Computed values

Rb₃BAs₂ in C2/c
functional: HSE06 hybrid DFT
computed direct gap Eg^dir: 2.38 eV
computed band gap with SOC: 1.96 eV

Ti3Mo3B4 in Amm2, (122) surface
functional: RPBE
O adsorption energy (RPBE): -2.176 eV

UPd₂Si₂ (103) surface in I4/mmm
functional: r2SCAN meta-GGA
adsorption energy E_ads of H at the r2SCAN level: -0.52 eV
ΔE_CO* (r2SCAN): -1.606 eV
E_ads(H) − E_ads(CO) (r²SCAN): 1.08 eV

Tb₅As₄Te in Immm
functional: r2SCAN meta-GGA
ΔEf: -1.81 eV per atom

Co8Cu in I4/mmm
functional: r2SCAN meta-GGA
net magnetic moment μ: 1.64 μB per atom

Ga₈O₅(BO₄)(BO₃)₃ in Cm
functional: derived from a search for surface states (r2SCAN)
fraction of the bulk semilocal band gap retained at the surface: 89 %

LuZnFeO₄ in R3m, ion: Li, by: interstitial, directions: 1
functional: HSE06 (on a learned potential's structures, which DFT didn't relax again where its forces were small, with any size correction from that potential's own relaxations, and in HSE06's lattice)
HSE06 migration barrier of interstitial Li along the lowest-energy path: 0.299 eV

BaHfN2 in P4/nmm
functional: HSE06 hybrid DFT
net magnetic moment μ: 0.00 μB per atom

FeCo4Al in P3m1
functional: r2SCAN meta-GGA
mean surface energy of the equilibrium morphology: 2.42 J m⁻²
flatness of the crystal's equilibrium form: 1.01
crystal elongation from the Wulff construction: 1
sphericity Ψ of the equilibrium particle shape: 0.95
formation energy of a 5 nm nanoparticle: -0.009 eV per atom

YIn11Mo12O48 in Cmmm
functional: r2SCAN+U
incompressibility: 204 GPa

Ca2Rh2Sb in C2/c
functional: r2SCAN meta-GGA
computed band gap: 0.00 eV

β-osmium tetraphosphide
functional: the study of doping limits (r2SCAN, against HSE06's band edges)
E_CBM − E_pin for n-type doping: -0.22 eV
E_pin(p-type) − E_VBM: -0.29 eV